| formula | space group | case | method | remark | result |
|---|---|---|---|---|---|
| W2CoPt | Pmm2 | - | DFT-PBEsol | - | electronic DOS in a window of about ±0.2 eV centered on the Fermi energy 0.570 states/eV per atom; mean Fermi speed 4.546 10⁵ m/s; modulus of rigidity (Hill average) 160.2 GPa; E$_{Hill}$ 410.9 GPa; direction-averaged Drude plasma frequency 5.086 eV; directionally averaged resistivity–mean free path product 9.943 10⁻¹⁶ Ω m² |
| Bi$_{3}$IO$_{4}$ | P4/mmm | - | SevenNet-0 (machine-learned potential) | - | volume 19.9 Å³ per atom |
| CsIrS2 | P6_3/mmc | - | SOGGA11 | without LO-TO splitting | highest Γ-point phonon frequency 327 cm-1 |
| magnesium gallium germanide MgGa$_{2}$Ge | P4/mmm | - | PET-OMat-S (machine-learned potential) | doubtful: it relaxed to a cell whose proportions differ from the given one's by over 8% | lowest zone-center optical phonon frequency (negative if imaginary) 72.09 cm-1 |
| SSeZn$_{2}$ | I-42d | biaxially strained by -0.5% in the (110) plane | MACE-MPA-0 (machine-learned potential) | - | volume 21.8 Å³ per atom |
| intermetallic CoCuIn$_{2}$ | Imm2 | - | DFT-PBEsol | - | ν (Hill average) 0.309; polycrystalline P-wave velocity 4.110 km s⁻¹; v$_{t}$ (polycrystal) 2.161 km s⁻¹; elastic Debye temperature θ$_{D}$ 281.7 K |
| intermetallic TaPt | Pmma | -2% axial strain in the [001] direction | DFT-r2SCAN | without LO-TO splitting | highest Γ-point phonon frequency 178 cm-1 |
| W2Ti2S7Se | P3m1 | -1.5% biaxial strain in the (0001) plane | rVV10 | - | lowest zone-center optical phonon frequency (negative if imaginary) 13.50 cm-1 |
| indium gallium antimonide In$_{3}$GaSb$_{4}$ | Pmm2 | - | WC | without LO-TO splitting | highest Γ-point phonon frequency 204 cm-1 |
| BrLaO$_{2}$Pb | I4mm | biaxially strained by +2% in the (001) plane | DFT-PBEsol | - | total energy per atom referenced to zero strain 6.432 meV per atom; average in-plane stress (tensile positive) 2.369 GPa |
| Cd$_{2}$GeP$_{4}$Sn | I-4 | +3.6% (100) biaxial strain, out-of-plane dimension fixed | DD-RSH-CAM+SOC | - | calculated band-gap energy 0.87 eV |
| As$_{2}$BGa | P3m1 | biaxially strained by -1.2% in the (0001) plane | TM | - | total energy per atom referenced to zero strain 3.781 meV per atom; average in-plane stress (tensile positive) -3.004 GPa |
| Al$_{3}$AsInPSb$_{2}$ | Amm2 | - | r2SCAN+D3(BJ) | - | ΔE$_{f}$ -0.35 eV atom⁻¹ |
| Pt2SSe | P-4m2 | -2% uniaxial strain along [110] | DFT-HSE06 | - | volume 20.0 Å³ per atom |
| intermetallic Pb$_{5}$Sn$_{3}$ | R3m | - | AM05 | - | volume 40.0 Å³ per atom |
| HfTiN2 | P-3m1 | - | LDA (VWN) | - | electronic DOS in a window of about ±0.2 eV centered on the Fermi energy 0.336 states/eV per atom |